Computed values

| Formula | Space group | System | Theory | Remark | Result |
|---|---|---|---|---|---|
| D019 Fe3Ga | P63/mmc | Pt substituting for Fe, 8.33% Pt | r2SCAN meta-GGA | - | unit-cell edge length a 5.212 Å; unit cell dimension c 4.255 Å; average distance from the dopant site to its 12 nearest neighbors 2.626 Å; ΔV/V (per-atom volumes) 3.017 % |
| AgBC$_{4}$N$_{4}$ | P-43m, #215 | cobalt-on-silver substitution, substitution level 1/4 | r2SCAN meta-GGA | - | net spin magnetisation per cell 2 Bohr magnetons; maximum local spin moment 1.986 Bohr magnetons |
| CsNa$_{2}$Li$_{3}$Bi$_{2}$ | P3m1, #156 | - | DFT-LDA | - | volume 30.0 Å3/atom |
| Ti$_{2}$Co$_{3}$Al | P4/mmm, #123 | neutral cobalt vacancy defect (next to 4 Al and 4 Ti), relative to the pure elements, supercell of 24 atoms | DFT-LDA | doubtful: it includes the strain energy of another functional's geometry | formation enthalpy 1.71 eV |
| ScAuSn | - | (10-10)-oriented slab, thickness ≈ 8 Å, indices referred to the ordered cell, Pd substituted for the outermost Au | r2SCAN meta-GGA | - | WF 4.57 eV |
| MoAl$_{5}$ | R-3c, #167 | platinum-on-molybdenum substitution, substitution level 1/8 | DFT (PBEsol) | - | energy of substitution 0.31 eV |
| LaYRuCu(1 1 0) surface | F-43m, #216 | film 12.2 angstroms in thickness | HSE06 hybrid DFT | doubtful: it includes the strain energy of another functional's geometry | surface energy 0.99 J/m2 |
| C14 TiZn2 | P63/mmc | (10-10) surface, 8.6 Å film | r2SCAN meta-GGA | - | calculated VBM–CBM gap 0.00 eV |
| PtNi$_{6}$Sn | P-6m2, #187 | neutral oxygen in an interstitial position, supercell size: 24 atoms | v2-sregTM | - | electronic density of states near the Fermi level (within about 0.4 eV) 1.260 states/eV per atom; electron spin polarization in an energy window around E$_{F}$ -19.13 %; net spin magnetisation per cell 4.138 Bohr magnetons; maximum local spin moment 0.270 Bohr magnetons |
| TiS2 | P63mc | sheet, 5 layers | rVV10 | doubtful | ionization energy 5.97 eV |
| Mo$_{2}$CoNi$_{2}$Si$_{4}$ | P-3m1, #164 | - | r2SCAN meta-GGA | - | volume 13.8 Å3/atom |
| La$_{4}$AgZn$_{2}$Al | C2/m, #12 | - | PET-OMAD-S (machine-learned potential) | doubtful: it relaxed to a cell whose proportions differ from the given one's by over 8% | volume 25.5 Å3/atom |